First-principles data

Task: estimate the r2SCAN+rVV10 result for the reaction NH3(g) → NH2* + H* (dissociative adsorption) at two neighbouring atoms of a step's edge (bare Si and bare Si) on otherwise hydrogen-covered silicon (001)-(2×1) surface with SB steps in the nonrebonded configuration (surface supercell of 4.73 nm²).
Answer: bond distance of the new N-Si bond in the product state 1.73 Å and bond distance of the new H-Si bond in the product state 1.50 Å